{"formula": "Mn7W(PO4)12", "sg": "P1", "xc": "r2SCAN+U", "mean Bader basin volume (Mn) [Å³]": 6.5, "mean Bader basin volume (W) [Å³]": 8.3, "mean Bader basin volume (P) [Å³]": 2.8, "mean Bader basin volume (O) [Å³]": 14.5}
{"formula": "RbCu4S3", "sg": "P4/mmm", "xc": "r2SCAN", "mean Bader basin volume (Rb) [Å³]": 25.5, "mean Bader basin volume (Cu) [Å³]": 12.5, "mean Bader basin volume (S) [Å³]": 22.7}
{"formula": "Eu2NiH6", "sg": "I4/mmm", "xc": "r2SCAN", "mean Bader basin volume (Eu) [Å³]": 17.7, "mean Bader basin volume (Ni) [Å³]": 12.2, "mean Bader basin volume (H) [Å³]": 7.0}
{"formula": "Y2MgTiN", "sg": "P4/mmm", "xc": "r2SCAN", "mean Bader basin volume (Y) [Å³]": 19.2, "mean Bader basin volume (Mg) [Å³]": 24.0, "mean Bader basin volume (Ti) [Å³]": 24.6, "mean Bader basin volume (N) [Å³]": 15.5}
{"formula": "Ca2Fe3B5", "sg": "C2", "xc": "r2SCAN", "mean Bader basin volume (Ca) [Å³]": 13.2, "mean Bader basin volume (Fe) [Å³]": 12.8, "mean Bader basin volume (B) [Å³]": 11.2}
{"formula": "Sc8OsAg2", "sg": "C2/m", "xc": "r2SCAN", "mean Bader basin volume (Sc) [Å³]": 14.1, "mean Bader basin volume (Os) [Å³]": 45.5, "mean Bader basin volume (Ag) [Å³]": 39.2}
{"formula": "ordered Mg0.5Zn2.5Au", "sg": "Immm", "xc": "r2SCAN", "mean Bader basin volume (Mg) [Å³]": 6.8, "mean Bader basin volume (Au) [Å³]": 26.0, "mean Bader basin volume (Zn) [Å³]": 15.5}
{"formula": "La2YPt3Ge4", "sg": "P-4m2", "xc": "r2SCAN", "mean Bader basin volume (La) [Å³]": 22.1, "mean Bader basin volume (Y) [Å³]": 15.2, "mean Bader basin volume (Pt) [Å³]": 25.1, "mean Bader basin volume (Ge) [Å³]": 19.2}
{"formula": "RhCu2Zn", "sg": "I-4m2", "xc": "r2SCAN", "mean Bader basin volume (Rh) [Å³]": 16.2, "mean Bader basin volume (Cu) [Å³]": 11.4, "mean Bader basin volume (Zn) [Å³]": 11.0}
{"formula": "LaCuAl2Si", "sg": "I4mm", "xc": "r2SCAN", "mean Bader basin volume (La) [Å³]": 21.7, "mean Bader basin volume (Cu) [Å³]": 23.2, "mean Bader basin volume (Al) [Å³]": 10.8, "mean Bader basin volume (Si) [Å³]": 26.6}
{"formula": "NaGaCl3", "sg": "P21/m", "xc": "r2SCAN+rVV10", "mean Bader basin volume (Na) [Å³]": 9.3, "mean Bader basin volume (Ga) [Å³]": 14.7, "mean Bader basin volume (Cl) [Å³]": 33.8}
{"formula": "Na2Ca3Br8", "sg": "C2/m", "xc": "r2SCAN+rVV10", "mean Bader basin volume (Na) [Å³]": 10.0, "mean Bader basin volume (Ca) [Å³]": 13.6, "mean Bader basin volume (Br) [Å³]": 42.7}